First-principles data

We ran PET-OMAD-S (machine-learned potential) on the (010) surface of MgZnO2 (magnesium zinc oxide) (space group C2/m) (7.5 Å film) and found that its surface energy is 1.92 J/m².
When intermetallic TiCoNi2Al2(010) surface (space group Amm2) (8.1 Å film) is calculated with DFT (r2SCAN), the surface energy is 1.97 J/m².
We ran SevenNet-l3i5 (machine-learned potential) on the (100) surface of NbWSi4 (niobium tungsten silicide) (space group C2/m) (12.1 Å film) and found that its surface energy is 1.61 J/m².
We ran optB86b-vdW on the (111) surface of L12 TiZn3 (space group Pm-3m) (4.5 Å film) (remark: doubtful: it includes the strain energy of another functional's geometry) and found that its surface energy is 1.44 J/m².
When the (11-20) surface of LiMoC2 (lithium molybdenum carbide) (space group R-3m) (7.7 Å film) is calculated with DFT (r2SCAN) (remark: doubtful), the surface energy is 0.55 J/m².
We ran DFT-PBEsol on the (001) surface of Ir2SbAsS2 (space group P21) (5.9 Å film) and found that its surface energy is 1.29 J/m².
When α-aluminum(111) surface (7.0 Å film) is calculated with DFT-PBEsol, the surface energy is 0.93 J/m². Experiment gives Al (Fm-3m) a mean surface energy of 0.98 J/m² (crystal-vapor).
When the (100) surface of NiZnGa4 (space group C2/m) (10.0 Å film) is calculated with DFT-PBEsol, the surface energy is 0.95 J/m².
We ran DFT (LDA) on the (100) surface of In2Al3As5 (indium aluminum arsenide) (space group Imm2) (6.2 Å film) (remark: doubtful: it includes the strain energy of another functional's geometry) and found that its surface energy is 0.84 J/m².
When the (110) surface of magnesium oxide (MgO) (space group Fm-3m) (4.5 Å film) is calculated with r2SCAN+rVV10 (remark: doubtful: it includes the strain energy of another functional's geometry), the surface energy is 2.80 J/m². When MgO (Fm-3m) is measured, the mean surface energy is 1.04 J/m² (powder, smoke particles, heat of solution).
We ran DFT-PBEsol on the (001) surface of distrontium cuprate (Sr2CuO3) (space group Immm) (18.8 Å film) and found that its surface energy is 0.66 J/m².
We ran DFT-PBEsol on RuAsN(100) surface (space group Pmn21) (4.2 Å film) and found that its surface energy is 1.70 J/m².
We ran DFT-PBE on the (100) surface of titanium orthosilicate (TiSiO4) (space group Cmmm) (12.5 Å film) (remark: doubtful: it includes the strain energy of another functional's geometry) and found that its surface energy is 0.55 J/m².
We ran PET-OMAD-S+D3(BJ) (machine-learned potential) on Ga5P3As2(11-20) surface (space group R3m) (5.9 Å film) and found that its surface energy is 1.08 J/m².
When the (100) surface of lithium calcium silicate (Li2CaSiO4) (space group I-42m) (10.0 Å film) is calculated with MACE-MPA-0 (machine-learned potential), the surface energy is 1.00 J/m².
We ran PET-OMAD-S (machine-learned potential) on the (11-20) surface of cesium hexafluoroantimonate (CsSbF6) (space group R-3) (8.2 Å film) and found that its surface energy is 0.06 J/m².
When Hg3Zn2SeTe4(010) surface (space group Cm) (4.5 Å film) is calculated with PET-OMat-S+D3(BJ) (machine-learned potential), the surface energy is 0.28 J/m².
When CdGa4As4S(11-20) surface (space group R3m) (6.0 Å film) is calculated with DFT-PBEsol, the surface energy is 0.66 J/m².
We ran DFT-PBEsol on the (11-20) surface of In3AlN4 (space group P3m1) (8.6 Å film) and found that its surface energy is 1.38 J/m².
We ran EAM (force field) on intermetallic TiCuAl(11-20) surface (space group P3m1) (5.6 Å film) and found that its surface energy is 1.42 J/m².
We ran DFT (r2SCAN) on the (100) surface of umangite (Cu3Se2) (6.4 Å film) (remark: doubtful: it includes the strain energy of another functional's geometry) and found that its surface energy is 1.07 J/m².
When the (10-10) surface of InGaAl2O6 (space group P-3m1) (5.5 Å film) is calculated with DFT-PBE (remark: doubtful: it includes the strain energy of another functional's geometry), the surface energy is 0.81 J/m².
When the (010) surface of TaNbN2 (tantalum niobium nitride) (space group Pmc21) (17.2 Å film) is calculated with PET-OMat-S (machine-learned potential), the surface energy is 0.95 J/m².
When the (001) surface of cobalt (Co) (space group Fm-3m) (14.0 Å film) is calculated with PET-OMat-S (machine-learned potential), the surface energy is 2.60 J/m². As measured, Co (Fm-3m) has a mean surface energy of 2.282 J/m² (high temperature, near melting point).
We ran DFT-PBE on the (11-20) surface of SnSiC2 (space group R3m) (5.0 Å film) and found that its surface energy is 1.71 J/m².
When L12 LiAu3(111) surface (9.2 Å film) is calculated with SevenNet-l3i5 (machine-learned potential), the surface energy is 0.60 J/m².
When intermetallic W2Mo5(0001) surface (space group R-3m) (19.0 Å film) is calculated with DFT-PBEsol, the surface energy is 3.43 J/m².
When tetragonal germania(001) surface (4.3 Å film) is calculated with SevenNet-l3i5 (machine-learned potential), the surface energy is 2.05 J/m².
When the (100) surface of Ta2Nb3N5 (space group C2) (5.2 Å film) is calculated with PET-OMat-S (machine-learned potential), the surface energy is 2.76 J/m².
We ran DFT-PBEsol on the (100) surface of Ga2Al3Sb5 (gallium aluminum antimonide) (space group C2) (9.7 Å film) and found that its surface energy is 0.81 J/m².
We ran MEAM (force field) on the (001) surface of AlN (space group Fm-3m) (6.1 Å film) and found that its surface energy is 1.57 J/m².
We ran DFT-PBEsol on the (11-20) surface of CoAg (space group R-3m) (9.5 Å film) (remark: doubtful: it includes the strain energy of another functional's geometry) and found that its surface energy is 1.31 J/m².